NaNiAl3Cl12 (space group P21/c) | r²SCAN+U+rVV10 | Ni quadrupolar coupling magnitude: 4.83 MHz | highest nuclear quadrupole resonance frequency of nickel: 2.69 MHz
CsGeTaS$_5$ (space group P$\bar{1}$, #2) | r²SCAN+rVV10 | Ge quadrupolar coupling magnitude: 26.9 MHz | highest nuclear quadrupole resonance frequency of germanium: 4.35 MHz | principal component of the electric field gradient at the tantalum site: 7.56 ×10²¹ V/m² | Ta quadrupolar asymmetry parameter η$_Q$: 0.81 | Ta quadrupolar coupling magnitude: 580 MHz | highest nuclear quadrupole resonance frequency of tantalum: 116 MHz